Calculated properties

hafnium(IV) oxide (space group Pca2_1), Si incorporated on the Hf sublattice neighboring a vacant O site, charge +1, spin 1/2, on the O site with 4 Hf at a mean 2.18 Å, about C1 symmetry, nucleus: O with 4 Hf at 2.12 to 2.23 Å, 2.21 Å from the atom with the most spin by r²SCAN on HSE06 geometries (remark: the electron may be partly the host's own; in a test radical the isotropic part was over 25% off the all-electron value) → ¹⁷O isotropic hyperfine coupling constant -17.1 MHz, axial component of the ¹⁷O hyperfine tensor, (A∥ − A_iso)/2 -4.25 MHz
monoclinic ZrO2 (space group P21/c), N on O's site next to Ta on Zr's site, charge +1, spin 1/2, on the O site with 3 Zr at a mean 2.09 Å, about C1 symmetry, nucleus: O with 3 Zr at 2.03 to 2.18 Å, 2.81 Å from the atom with the most spin by HSE06 (remark: this charge is never the stable one) → ¹⁷O isotropic hyperfine coupling constant -9.13 MHz, axial component of the ¹⁷O hyperfine tensor, (A∥ − A_iso)/2 -4.85 MHz, ¹⁷O NQCC -0.79 MHz, nuclear quadrupole coupling asymmetry η 0.88, local spin population from Voronoi analysis 0.028 electrons, s-projected spin magnetization within the atom's PAW sphere 0.001 electrons